First-principles data

When P42/mnm TiO2(100) on Ia-3 Gd2O3(110) is calculated with r2SCAN+rVV10, the work of separation is 1.16 J/m², the shortest distance across is 1.75 Å and the interface dipole is 2.41 eV.
We ran r2SCAN+rVV10 on Heusler Co2FeGa(100) grown on hexagonal WC(10-10) and found that its work of separation is 6.01 J/m², its shortest distance across is 1.99 Å and its contact potential is -1.25 eV.
We ran r2SCAN+rVV10 on cubic Si(100) grown on monoclinic Sc2Si2O7(110), coincidence cell 2 and found that its work of separation is 1.04 J/m², its shortest distance across is 1.74 Å and its interface dipole is 0.990 eV.
We ran r2SCAN+rVV10 on P63/mmc MoTe2(0001) on I4/mmm Ba2ZrO4(001) and found that its work of separation is 0.400 J/m², its shortest distance across is 3.62 Å and its interface dipole is 0.702 eV.
We ran r2SCAN+rVV10 on perovskite LaLuO3(100) grown on rhombohedral Ga7Te10(01-12) and found that its work of separation is 0.734 J/m², its shortest distance across is 1.84 Å and its interface dipole is -0.569 eV.
We ran r2SCAN+rVV10 on hexagonal TiSe(10-10) grown on rhombohedral KPrO2(10-14) (remark: this method failed a lab check: work of separation) and found that its work of separation is 0.301 J/m².
When the Pb(001)/rutile-type GeO2(101) interface is calculated with r2SCAN+rVV10 (remark: this method failed a lab check: a work of adhesion's change between two substrates), the work of separation is 0.840 J/m² and the work of adhesion (at most twice the metal's surface energy) is 0.836 J/m².
We ran r2SCAN+rVV10 on tetragonal Cu2WS4(001) grown on cubic GaAs(110), coincidence cell 2 and found that its work of separation is 0.275 J/m², its shortest distance across is 2.96 Å and its interface dipole is -0.239 eV.
We ran r2SCAN+rVV10 on Pm-3n Mo3Si(100) on Fm-3m TiN(100) and found that its work of separation is 2.11 J/m², its shortest distance across is 2.33 Å and its contact potential is 1.19 eV.
When P63/mmc MoS2(0001) on R-3m Al4C3(0001) is calculated with r2SCAN+rVV10, the work of separation is 0.781 J/m², the shortest distance across is 2.58 Å and the interface dipole is 1.06 eV.
We ran r2SCAN+rVV10 on fcc Rh(110) grown on hexagonal ScTe(10-10) and found that its work of separation is 2.63 J/m², its shortest distance across is 2.45 Å and its contact potential is 1.03 eV.
When cubic CoGa(110) grown on trigonal La2O3(01-11) is calculated with r2SCAN+rVV10 (remark: this method failed a lab check: work of separation), the work of separation is 1.09 J/m².
We ran r2SCAN+rVV10 on Pnma La2TiO5(100) on F-43m ScPtSb(110), fit 2 and found that its work of separation is 1.58 J/m², its shortest distance across is 1.90 Å and its interface dipole is -1.59 eV.
When cubic BaS(100) grown on cubic SrO(100) is calculated with r2SCAN+rVV10, the work of separation is 0.442 J/m², the shortest distance across is 2.92 Å and the interface dipole is 0.328 eV.
When P63mc BeO(11-20) on Pnma SrCaSi(001) is calculated with r2SCAN+rVV10, the work of separation is 0.506 J/m², the shortest distance across is 2.28 Å and the interface dipole is 0.503 eV.
When cubic ZrIr3(100) grown on cubic BaNbO3(100) is calculated with r2SCAN+rVV10, the work of separation is 3.76 J/m², the shortest distance across is 2.13 Å and the contact potential is 2.66 eV.